Calculated properties

1. monoclinic Na3TaO4 in #12: r2SCAN meta-GGA E_hull (compound itself excluded from the hull) 40 meV/atom
2. WMo2Se6 in P3m1: r²SCAN+D4 smallest energy separation to the next band among states near the valence band maximum 0.09 eV, lowest hole effective mass in any crystal direction 0.87 m_e, largest principal effective mass of holes 2.01 m_e, energy separation between the highest and second-highest valence bands at the VBM k-point 0.39 eV, average in-plane hole effective mass 0.87 m_e
3. orthorhombic Rb7CaLu6F27 in #71: HSE06 hybrid DFT calculated smallest direct band-gap energy Eg,dir 8.14 eV
4. Be2PdS3 in P42/mmc, temperature: 300: Boltzmann equation in r²SCAN average lattice thermal conductivity at 300 K from the Boltzmann transport equation with r2SCAN 48.19 W/m-K